Computed values

rev-vdW-DF2//r2SCAN+rVV10 gives the F₂/m-HfO₂(-111) adsorption system, fluorinated surface with 18.3 fluorine atoms/nm² (0.76 intact molecules per nm²) (remark: not checked against measurements; the surface is metastable, as it has a lower form; at best metastable, as a reacted form is lower in r2SCAN+rVV10) an adsorption energy (negative if bound) of -0.12 eV. RPBE predicts that atomic F adsorbed on bare CoSi2(111), ending in a Si-Co-Si trilayer (areal density of adsorbates: 0.91 nm⁻²) (remark: not checked against measurements) has an adsorption energy (negative if bound) of -4.66 eV and an adsorption energy relative to ½ F₂ of -3.67 eV. HSE06-D3//r2SCAN+rVV10 predicts that SiH₄(ads) on bare α-phase Al₂O₃(1-102) (0.82 intact molecules per nm²) (remark: not checked against measurements) has an adsorption energy (negative if bound) of -1.03 eV. rev-vdW-DF2//r2SCAN+rVV10 gives NH₃ on the 2×1 Ge(100) surface, each dimer half SH- and half H-terminated, with the SH ends all on one side of the row (0.78 intact molecules per nm²) (remark: not checked against measurements) an adsorption energy (negative if bound) of -0.40 eV. optB88-vdW//rev-vdW-DF2 predicts that RuO3 adsorbed on Al-terminated RuAl(100) precovered with 16.7 O per nm² (1.07 nm² cell) (remark: the same calculation in rev-vdW-DF2 missed its lab check on clean surfaces; the surface itself rearranges; the layer rearranges into a lower form than its reference; an adsorbed state may be short-lived; the layer has a lower arrangement that the search missed) has an adsorption energy E_ads (negative = bound) of -2.98 eV and a change in adsorption energy relative to the clean surface (positive = weaker binding) of 3.81 eV. HSE06-D3//r2SCAN+rVV10 predicts that H₂ on defective single-layer MoS₂ (unsupported), with 1 in 16 S sites of the top S layer vacant (0.72 intact molecules per nm²) (remark: not checked against measurements; at best metastable, as a reacted form is lower in r2SCAN+rVV10) has an adsorption energy (negative if bound) of -0.07 eV. vdW-DF2 predicts that SiH3(NMe2) adsorbed on TiN(111), with a full layer of O in the places of the next N (coverage 1.08 per nm², intact) (remark: not checked against measurements; an idealized termination; a bond of the surface opens) has an adsorption energy (negative if bound) of -1.37 eV. ωB97M-V//r2SCAN+rVV10 gives H₂O on the fluorinated anatase TiO₂(101) surface, terminal F 5.2 nm⁻², bridging F 5.2 nm⁻² (0.86 intact molecules per nm²) (remark: not checked against measurements) an adsorption energy (negative if bound) of -0.31 eV. r2SCAN+rVV10 predicts that RuCpEt(CO)2 adsorbed on amorphous SiO2 with 4.1 Si-CH3 per nm² (0.69 intact molecules per nm²) (remark: not checked against measurements; one small patch, and a learned potential made the glass) has an adsorption energy (negative if bound) of -0.61 eV. HSE06-D3//r2SCAN+rVV10 predicts that H₂ on the unhydroxylated clean wz-ZnO(10-10) surface (0.75 intact molecules per nm²) has an adsorption energy (negative if bound) of -0.20 eV. vdW-DF2 gives ZrCl₄/(2×2)-O/Ir(111) with a quarter monolayer of fcc-site O (0.98 intact molecules per nm²) (remark: not checked against measurements) an adsorption energy (negative if bound) of -1.32 eV. r2SCAN+rVV10 gives CO adsorbed on Si0.5Ge0.5(100)-(2×1), with one H on each dimer atom (coverage 0.82 per nm², intact) (remark: not checked against measurements; one random arrangement of the alloy; at best metastable, as a reacted form is lower in r2SCAN+rVV10) an adsorption energy (negative if bound) of -0.16 eV.